| Formula | Case | Functional | Remark | Result |
|---|---|---|---|---|
| amorphous HfO<sub>2</sub> surface bearing 6.7 OH groups per nm² | reaction C6H13S* → C6H12 + S* + H* at a full inhibitor layer of hexanethiol (bound by HexSH + OH* → C6H13S* + H2O; 4.2 per nm²), cell footprint 1.19 nm² | transition-state theory on rev-vdW-DF2//r2SCAN+rVV10 | r2SCAN+rVV10 missed its lab check on layers' densities and losses; one patch of a glass that a learned potential made; the loss may only thin the layer; with estimated vibrations | log10 of the site-normalised net rate (s⁻¹) at 150 °C, parallel reactions not considered -10.3; log10 of the site-normalised net rate (s⁻¹) at 250 °C, parallel reactions not considered -5.8; log10 of the site-normalised net rate (s⁻¹) at 350 °C, parallel reactions not considered -2.8; log10 of the site-normalised net rate (s⁻¹) at 450 °C, parallel reactions not considered -0.6 |
| α-cristobalite SiO2(101) with 4.9 single silanols per nm² | C atom (in C6H17HfN2O2; bonded to 3 H and C; one of 2 alike) of the adsorbed product of the step O-Hf(NEtMe)3* + H2O2 → O-Hf(NEtMe)2(OOH)* + HNEtMe (earlier: Hf(NEtMe)4 binds at O-H and loses NEtMe as HNEtMe), coverage 0.61 per nm² | r2SCAN ΔSCF on r2SCAN+rVV10 geometries | its lab check passed, but had no case like this; the product may have lower forms | binding energy E<sub>b</sub> of the carbon 1s level with respect to the vacuum level of the surface without adsorbates (calibrated to one measured line) 289.74 eV |
| dissociation of adsorbed HCOOH into adsorbed CHOH and O on Ru(0001) | - | RPBE//rev-vdW-DF2 | - | intrinsic activation energy of the surface step, from the adsorbed reactant 0.90 eV; apparent activation barrier, referenced to the gas-phase reactant 0.72 eV |
| amorphous form of InGaZnO<sub>4</sub> | In atom (neighbours O at 2.15, 2.16, 2.20, 2.21, 2.26 and 2.35 Å; nearest metal Zn at 3.16 Å; 5.27 Å from the defect) at an O vacancy (charge +1; the missing O was bonded to 2 In and 2 Zn; nearest metals Zn at 1.9 Å, In at 2.1 Å, In at 2.4 Å, Ga at 3.0 Å and Zn at 3.4 Å) | LAK on r2SCAN geometries | a learned potential made the glass; it may ionize in a larger cell; this form is never the stable one in HSE06 | s-orbital spin population in the atom's PAW sphere 0.002 electrons; l = 1 projected spin population in the atom's PAW augmentation sphere 0.000 electrons; d-orbital spin population in the atom's PAW sphere 0.000 electrons |